Computed values

[r2SCAN+rVV10] short-circuited Mo(110)/Pca2_1-Hf0.5Zr0.5O2(001)/Mo(110) heterostructure, 8 cation planes thick, ordered alloy, bcc Mo strained to fit the film, abrupt single-domain model, polarization counted from cubic fluorite, with 1/2 O removed for each outermost cation at its top interface, polarized toward the top interface, planes counted from the interface that the polarization points away from (remark: not checked against measurements): mean net Bader charge on the cations of cation layer 7 = 2.65 e, mean net Bader charge on the cations of cation layer 8 = 2.05 e
[r2SCAN+rVV10] short-circuited W(110)/Pca2_1-Hf0.5Zr0.5O2(001)/W(110) heterostructure, 8 cation planes thick, ordered alloy, bcc W strained to fit the film, abrupt single-domain model, polarization counted from cubic fluorite, with 1/2 N added for each outermost cation at its top interface, polarized away from the top interface, planes counted from the interface that the polarization points away from (remark: not checked against measurements): mean net Bader charge on the cations of cation layer 7 = 2.66 e, mean net Bader charge on the cations of cation layer 8 = 2.29 e
[r2SCAN+rVV10] metal-ferroelectric-metal stack of (001)-oriented P4mm PbTiO3 and Pt(001) electrodes at zero bias, 17 cation planes thick, ending in PbO, fcc Pt strained to fit the film, single domain, with Ba in place of all the outermost cations at its top interface, polarized toward the top interface, planes counted from the interface that the polarization points away from (remark: not checked against measurements): mean net Bader charge on the cations of cation layer 7 = 1.43 e, mean net Bader charge on the cations of cation layer 8 = 2.30 e, mean net Bader charge on the cations of cation layer 9 = 1.43 e, mean net Bader charge on the cations of cation layer 10 = 2.30 e, mean net Bader charge on the cations of cation layer 11 = 1.43 e, mean net Bader charge on the cations of cation layer 12 = 2.30 e